First-principles data

- BaY2O2 (I4/mmm), (101) surface, 7.7 Å film: DFT-HSE06 work function Φ 2.42 eV
- Y3CuAl3Si2 (P-62m, #189), (10-10) surface, t_film = 11.9 Å: DFT-r2SCAN work function Φ 2.94 eV